- the aqueous cleavage of the Si-N bond of Si(NH2)3-NH2 (a cluster model of silicon nitride) by acetic acid, 3 further explicit waters, etchant at 1 mol/L, associative path: ωB97M-V/SMD//B3LYP-D4 (remark: this method missed its lab check) electronic energy of the reactant complex relative to the isolated reactants -55.8 kJ mol⁻¹, electronic energy of the first transition state (Si-O bond formation) relative to the separated reactants -50.9 kJ mol⁻¹, electronic energy of the adduct intermediate relative to the separated reactants -83.1 kJ mol⁻¹, electronic energy ΔE of the second TS (rupture of the Si–N bond) measured from the separated reactants -52.0 kJ mol⁻¹, electronic energy of the post-reactive complex measured from the reactants at infinite separation -126.6 kJ mol⁻¹
- InGaZnO<sub>4</sub> (amorphous, low density, 4.75 g/cm³), In atom (bonded to 5 O; 3.97 Å from the defect) at interstitial H (charge -1; as H on metal; nearest metals In at 1.9 Å, In at 1.9 Å, Ga at 3.2 Å, Ga at 3.2 Å and Zn at 3.3 Å): LAK on r2SCAN geometries (remark: such values missed their lab check, which had only other elements; a learned potential made the glass; usually not the lowest form at this charge; includes a lasting rearrangement of the glass) ¹¹⁵In NMR quadrupolar coupling parameter C_Q -234 MHz
- gaseous Al(iPr-amd)Cl2, 10 Pa in 100 Pa of N2, iPr-amd: N,N'-diisopropylacetamidinate: unimolecular rate theory on ωB97M(2)//PBE0-D3(BJ) (remark: the same calculation in ωB97M-V missed its lab check on main-group rates) upper-limit log10 k<sub>tot</sub> (k<sub>tot</sub> in s⁻¹), single-step unimolecular dissociation, all channels, 100 °C -22.6, upper-limit log10 k<sub>tot</sub> (k<sub>tot</sub> in s⁻¹), single-step unimolecular dissociation, all channels, 200 °C -14.1, upper-limit log10 k<sub>tot</sub> (k<sub>tot</sub> in s⁻¹), single-step unimolecular dissociation, all channels, 300 °C -8.1, upper-limit log10 k<sub>tot</sub> (k<sub>tot</sub> in s⁻¹), single-step unimolecular dissociation, all channels, 400 °C -3.8, lower bound on the temperature at which the total one-step unimolecular decomposition rate reaches 0.01 s⁻¹ 455 °C
- amorphous organosilica (SiCOH) with a quarter of its siloxane linkages replaced by Si-CH<sub>2</sub>-Si (represented by Si<sub>32</sub>C<sub>16</sub>O<sub>48</sub>H<sub>32</sub>), reaction Si-C + HCl → Si-Cl + H-C of one molecule with one Si-C bond, for one representative 1.86 Å Si–C bond, attacked Si coordinated by 2 O and 2 C, leaving C by 2 H and 2 Si, at 107°, 110° and 115° to the breaking bond: rev-vdW-DF2 on r2SCAN+rVV10 geometries (remark: barely checked against measurements; the glass is a bond-switching model; probably about 0.2 eV too low, to judge by coupled cluster on molecules) TS energy (relative to the isolated molecule and bare glass) 1.86 eV, transition-state energy above the molecule's lowest state beside the bond 1.75 eV
- amorphous Ga-Zn oxide (Ga:Zn = 1:5), O atom (bonded to 2 Ga and 1 Zn; 2.94 Å from the defect) at an O vacancy holding two H (charge 0; as two H on metals; the missing O was bonded to 2 Ga and 1 Zn; nearest metals Ga at 1.7 Å, Zn at 1.9 Å, Ga at 2.9 Å, Zn at 3.4 Å and Zn at 3.6 Å): LAK on r2SCAN geometries (remark: such values missed their lab check; a learned potential made the glass; includes a lasting rearrangement of the glass) C_Q(¹⁷O) 4.55 MHz
- bare Si(100) in the p(2×2) buckled-dimer reconstruction, Cl atom (bonded to Al, and to Si of the surface; one of 2 alike) of intact adsorbed AlCl3, surface concentration Γ = 0.85 nm⁻²: HSE06 ΔSCF on r2SCAN+rVV10 geometries (remark: not checked against measurements) E<sub>B</sub>(Cl 2p3/2) − E<sub>B</sub>(Cl 2p3/2, Cl bonded to Al in AlCl<sub>3</sub> gas) -1.61 eV
- Y3Ir [Pnma], r2SCAN structure, axes c < a < b: r2SCAN + Boltzmann transport with a constant mean free path (remark: not checked against measurements) three-axis average of the transverse orbital MR at a field-mean free path product of 100 T nm 4.8 %, three-axis average of the transverse orbital MR at a field-mean free path product of 1000 T nm 100 %, orbital LMR at B × MFP = 100 T nm (mean of three axes) 2.2 %, orbital LMR at B × MFP = 1000 T nm (mean of three axes) 33 %
- SiH<sub>2</sub>F<sub>2</sub>(ads) → SiH<sub>2</sub>F(ads) + F(ads) on Si-terminated NiSi<sub>2</sub>(111): r2SCAN+rVV10//rev-vdW-DF2 (remark: the same calculation in rev-vdW-DF2 missed its lab check) activation barrier relative to the adsorbed reactant 0.97 eV, transition-state energy relative to the gas-phase reactant 0.73 eV